{"formula": "gaseous Zn(NHtBu)", "case": "name: (tert-butylamido)zinc", "xc": "G0W0@ωB97X-D3(BJ)//ωB97X-D3(BJ)", "remark": "not checked against measurements", "ionisation energy of occupied level 1, counted from the highest, degenerate levels grouped [eV]": 7.6, "ionisation energy of occupied level 2, counted from the highest, degenerate levels grouped [eV]": 8.1, "ionisation energy of occupied level 3, counted from the highest, degenerate levels grouped [eV]": 8.5, "ionisation energy of occupied level 4, counted from the highest, degenerate levels grouped [eV]": 11.0, "ionisation energy of occupied level 5, counted from the highest, degenerate levels grouped [eV]": 11.3, "ionisation energy of occupied level 6, counted from the highest, degenerate levels grouped [eV]": 11.9}
{"formula": "In-Ga-Zn oxide (amorphous, 10:1:1 metal atomic ratio)", "case": "Zn atom (bonded to 4 O; 3.42 Å from the defect) at interstitial H (charge -1; as a hydroxyl; nearest metals Ga at 2.4 Å, In at 2.6 Å, In at 2.7 Å, In at 2.7 Å and In at 3.2 Å)", "xc": "r²SCAN", "remark": "not checked against measurements; a learned potential made the glass; metals trap two of the electrons, and in HSE06 such forms are almost never as stable as charge +1; includes a lasting rearrangement of the glass; without the cell's charged background, about 0.2 eV higher per unit of positive charge; with the core hole its sign may differ", "initial-state chemical shift of the Zn 1s binding energy from its mean in the defect-free film [eV]": 0.71, "change in the atom's initial-state Zn 1s binding energy on introducing the defect [eV]": 0.78}